unimolecular decomposition TeOCl⁻ → Cl + TeO⁻ in vacuum | ωB97M-V//ωB97X-D3(BJ) (remark: not checked against measurements; a ground state's spin is unsure) | dissociation energy D_0 3.04 eV
the gas-phase dissociation SnCl2(NHMe2)⁻ → SnCl2⁻ + HNMe2 | ωB97M-V//ωB97X-D3(BJ) (remark: not checked against measurements) | dissociation energy D_0 0.31 eV
the gas-phase dissociation Mo(PF3)4⁻ → Mo(PF3)3⁻ + PF3 | ωB97M-V//ωB97X-D3(BJ) (remark: not checked against measurements) | dissociation energy D_0 2.00 eV
gas-phase dissociation ZnEtPh⁺ → ZnPh⁺ + C2H5 | ωB97M-V//ωB97X-D3(BJ) (remark: not checked against measurements) | dissociation energy D_0 1.56 eV
gas-phase fragmentation of the TeI⁻ anion to Te⁻ and atomic I | ωB97M-V//ωB97X-D3(BJ) (remark: not checked against measurements) | dissociation energy D_0 2.14 eV
gas-phase dissociation TiF4(NHMe2)⁺ (in loosely held pieces) → TiF4 + HNMe2⁺ | ωB97M-V//ωB97X-D3(BJ) (remark: not checked against measurements) | dissociation energy D_0 0.33 eV
gas-phase H-loss channel CHF2I⁻ → CF2I⁻ + H (parent anion made up of loosely bound fragments) | ωB97M-V//ωB97X-D3(BJ) (remark: not checked against measurements) | dissociation energy D_0 2.78 eV
gas-phase dissociation BMeCl⁻ → BMe + Cl⁻ | ωB97M-V//ωB97X-D3(BJ) (remark: not checked against measurements) | dissociation energy D_0 1.09 eV
VS⁺ → S⁺ + V (gas phase) | ωB97M-V//ωB97X-D3(BJ) (remark: not checked against measurements; spin-contaminated; a ground state's spin is unsure) | dissociation energy D_0 6.94 eV
unimolecular decomposition SiCl(OSiH3)⁻ → Cl + Si(OSiH3)⁻ in vacuum | ωB97M-V//ωB97X-D3(BJ) (remark: not checked against measurements) | dissociation energy D_0 4.68 eV
removal of one neutral NCO fragment from the free SiF3(NCO)⁻ ion to leave SiF3⁻ | ωB97M-V//ωB97X-D3(BJ) (remark: not checked against measurements) | dissociation energy D_0 3.23 eV
gas-phase cleavage of the parent ion HfCl3Br⁺ into the fragment ion HfCl3⁺ and atomic Br | ωB97M-V//ωB97X-D3(BJ) (remark: not checked against measurements) | dissociation energy D_0 1.35 eV
the gas-phase dissociation CF3COOH⁻ → CF3CO2⁻ + H, parent molecule: trifluoroacetic acid | ωB97M-V//ωB97X-D3(BJ) (remark: not checked against measurements; the ion is at best metastable) | dissociation energy D_0 0.36 eV
reaction BCl(OH)2⁺(g) → B(OH)2(g) + Cl⁺(g) | ωB97M-V//ωB97X-D3(BJ) (remark: not checked against measurements) | dissociation energy D_0 6.90 eV
gas-phase dissociation SnEt3Cl⁺ → SnEt3⁺ + Cl | ωB97M-V//ωB97X-D3(BJ) (remark: not checked against measurements) | dissociation energy D_0 1.97 eV
gas-phase dissociation ZnMe(OtBu)⁺ → ZnMe⁺ + OtBu | ωB97M-V//ωB97X-D3(BJ) (remark: not checked against measurements) | dissociation energy D_0 2.38 eV